Computed values

formula & case & method & result \\
\hline
wurtzite silicon carbide & +2.4% uniaxial strain along [1-100], other dimensions held & PBEsol & strain energy 8.844 meV atom⁻¹; uniaxial normal stress (compression negative) 11.54 GPa \\
B4 magnesium selenide & +1.5% biaxial strain in the (11-20) plane, other dimensions held & r2SCAN & strain energy 3.980 meV atom⁻¹; average in-plane stress (tensile positive) 1.574 GPa \\